Computed values

When GaAlS3 (P31c) is calculated with r2SCAN, the formation energy is -1.02 eV/atom.